{"compound": "RhAgCu5Al", "space_group": "Pmm2", "method": "SevenNet-l3i5 (machine-learned potential)", "bulk modulus [GPa]": 147}